diamond(111) with a full monolayer of H, one on each top C, surface C atom (bonded to 3 C, and to Si of the adsorbate; 0.1 Å above the adsorbate-free surface's top heavy atom) beside the adsorbed product of the step C-H* + SiMe3(NMe2) → C-SiMe3* + HNMe2, surface coverage 1.14 nm⁻² by PBEsol ΔSCF on r2SCAN+rVV10 geometries (remark: its lab check passed, but had no case like this; the product may have lower forms) => C 1s BE (vs. E_vac of the adsorbate-free surface, one-point calibration to experiment) 288.31 eV, C 1s CLS relative to the substrate component -0.07 eV
RuAl(110) (clean surface), C atom (bonded to H and 2 C, and to 2 Ru of the surface) of intact adsorbed CoCp2, surface coverage 1.00 nm⁻² by r2SCAN ΔSCF on r2SCAN+rVV10 geometries (remark: its lab check passed, but had no case like this; partly dissociated, with a bond stretched by over 18%; may be in another magnetic state; at best metastable, as a reacted form is lower) => C 1s BE (vs. EF, one-point calibration to experiment) 284.77 eV